Si5GeN8 (space group Pm) was studied in HSE06@PBE, where its computed smallest direct gap equals 5.630 eV.
orthorhombic Bi2Ag2SO3 (space group Imm2) (fixed Na2Bi2SO3 cell) was studied in PBE+D3(BJ), where its computed smallest direct gap equals 1.147 eV.